First-principles data

When a neutral Sn vacancy in Cu2ZnSnO4 [C2/m] (32-atom cell, from the pure elements) is calculated with r²SCAN (remark: doubtful), the formation energy is 6.63 eV.
When a neutral Ir vacancy in Y2Ir3Rh [R-3m] (24-atom cell, from the pure elements) is calculated with LDA (remark: doubtful: it includes the strain energy of another functional's geometry), the formation energy is 2.93 eV.
We ran MS0 on a neutral Au vacancy in Ti₆PtAu [#200] (32-atom supercell, referenced to the pure elements) (remark: doubtful: it includes the strain energy of another functional's geometry) and found that its formation energy is 4.84 eV.
When a neutral Rh vacancy in MgRh₂Si [#225] (32-atom supercell, referenced to the pure elements) is calculated with HSE06 (remark: doubtful: it includes the strain energy of another functional's geometry), the formation energy is 1.89 eV.
When a neutral N vacancy in Ti₆Ga₂N [#123] (36-atom supercell, referenced to the pure elements) is calculated with rev-vdW-DF2 (remark: doubtful: it includes the strain energy of another functional's geometry), the formation energy is 4.19 eV.
When a neutral Sb vacancy (site 1 of 4) in In6AlSb7 [Imm2] (28-atom cell, from the pure elements) is calculated with AM05 (remark: doubtful: it includes the strain energy of another functional's geometry), the formation energy is 2.26 eV.
When a neutral Rh vacancy in Rh3Pt [Pm-3m] (32-atom cell, Pt-rich) is calculated with GGA-PBEsol, the formation energy is 1.64 eV.
When a neutral Cl vacancy in ZrCl₂I₂ [#13] (30-atom supercell, referenced to the pure elements) is calculated with N12 (remark: doubtful: it includes the strain energy of another functional's geometry), the formation energy is 3.48 eV.
When a neutral Ca vacancy in CaFeB [#129] (24-atom supercell, referenced to the pure elements) is calculated with r²SCAN, the formation energy is 2.16 eV.
When a neutral Al vacancy in MgPt₉Al₂ [#123] (48-atom supercell, referenced to the pure elements) is calculated with rev-vdW-DF2 (remark: doubtful: it includes the strain energy of another functional's geometry), the formation energy is 3.66 eV.
When a neutral Sb vacancy in CaPt₇Sb₂P₂ [#139] (24-atom supercell, referenced to the pure elements) is calculated with PET-OMat-S (machine-learned potential), the formation energy is 2.30 eV.
When a neutral C vacancy in Ti₃Hf₂C₂N₃ [#166] (40-atom supercell, referenced to the pure elements) is calculated with HSE06 (remark: doubtful: it includes the strain energy of another functional's geometry), the formation energy is 1.53 eV.
We ran SevenNet-0+D3(BJ) (machine-learned potential) on a neutral Sb-on-In antisite defect (site 2 of 3) in ordered In₀.₃₇₅Ga₀.₁₂₅Al₀.₅Sb [#6] (32-atom supercell, referenced to the pure elements) and found that its formation energy is 0.79 eV.
When a neutral V-on-Ta antisite in TaVO5 [Pmc21] (28-atom cell, from the pure elements) is calculated with r²SCAN (remark: doubtful: it includes the strain energy of another functional's geometry), the formation energy is 1.74 eV.
We ran BLYP on a neutral Ga-on-P antisite defect in ordered Ga₀.₇₅Al₀.₂₅P₀.₂₅As₀.₇₅ [#25] (32-atom supercell, referenced to the pure elements) (remark: doubtful: it includes the strain energy of another functional's geometry) and found that its formation energy is 2.90 eV.
When a neutral O vacancy (next to 1 Nb and 1 Ta) in ordered SrTa₀.₅Nb₀.₅O₃ [#123] (30-atom supercell, referenced to the pure elements) is calculated with r²SCAN, the formation energy is 6.45 eV.
We ran LDA on a neutral Al-on-Cu antisite defect (site 1 of 5) in Ca₂Cu₇Al₃ [#10] (24-atom supercell, referenced to the pure elements) (remark: doubtful: it includes the strain energy of another functional's geometry) and found that its formation energy is -0.54 eV.
We ran LDA on a neutral Se vacancy (site 3 of 4) in ordered Sn₀.₅Ge₀.₅Se₂ [#7] (36-atom supercell, referenced to the pure elements) (remark: doubtful: it includes the strain energy of another functional's geometry) and found that its formation energy is 1.16 eV.
When a neutral Ti-on-In antisite in TiCu9In2 [C2/m] (36-atom cell, from the pure elements) is calculated with GGA-PBEsol, the formation energy is -0.40 eV.
We ran r²SCAN on a neutral Al vacancy (site 1 of 2) in IrCoNi₂Al₄ [#107] (32-atom supercell, referenced to the pure elements) and found that its formation energy is 2.68 eV.
When a neutral Au vacancy (5-fold site) in Y₂Au₃AgGa₄ [#115] (30-atom supercell, referenced to the pure elements) is calculated with r²SCAN, the formation energy is 1.36 eV.
We ran r²SCAN on a neutral Al-on-Mg antisite (next to 1 Al, 1 Cu and 10 Mg) in Mg14CuAl [P-6m2] (48-atom cell, from the pure elements) and found that its formation energy is 0.14 eV.
We ran HSE06+D3(BJ) on a neutral Sb-on-I antisite defect in antimony sulfoiodide [#12] (36-atom supercell, referenced to the pure elements) (remark: doubtful: it includes the strain energy of another functional's geometry) and found that its formation energy is 2.63 eV.
When a neutral Y vacancy in YAu₂GaAl [#129] (30-atom supercell, referenced to the pure elements) is calculated with PET-OMAD-S (machine-learned potential), the formation energy is 3.66 eV.
When a neutral Se-on-Te antisite defect (next to 3 Pb and 3 Sn) in Pb₂SnSeTe₂ [#156] (24-atom supercell, referenced to the pure elements) is calculated with LDA (remark: doubtful: it includes the strain energy of another functional's geometry), the formation energy is -0.17 eV.
We ran HSE06 on a neutral B interstitial defect in Cu₂In [#227] (24-atom supercell, In-rich conditions) (remark: doubtful: it includes the strain energy of another functional's geometry) and found that its formation energy is 2.95 eV.
When a neutral Sn-on-S antisite defect (site 2 of 3) in Zr₂SnS₆ [#164] (36-atom supercell, referenced to the pure elements) is calculated with r²SCAN+D3(BJ), the formation energy is 2.22 eV.
We ran HSE06 on a neutral O interstitial defect in Fe₈Al [#139] (27-atom supercell, Al-rich conditions) (remark: doubtful: it includes the strain energy of another functional's geometry) and found that its formation energy is -1.17 eV.
When the neutral Na self-interstitial in Cs₂NaNbOF₅ [#107] (30-atom supercell, referenced to the pure elements) is calculated with LDA (remark: doubtful: it includes the strain energy of another functional's geometry), the formation energy is 1.39 eV.
When a neutral Ba vacancy in Ba₂SrAu₆ [#162] (27-atom supercell, referenced to the pure elements) is calculated with mBEEF (remark: doubtful: it includes the strain energy of another functional's geometry), the formation energy is 3.36 eV.
We ran HSE06 on a neutral Si vacancy (site 2 of 3) in La₂Au₃AgSi₄ [#115] (30-atom supercell, referenced to the pure elements) (remark: doubtful: it includes the strain energy of another functional's geometry) and found that its formation energy is 0.12 eV.
When a neutral N vacancy (site 1 of 2) in In₈N₃As₅ [#119] (32-atom supercell, referenced to the pure elements) is calculated with r²SCAN+D3(BJ)-ATM, the formation energy is 0.61 eV.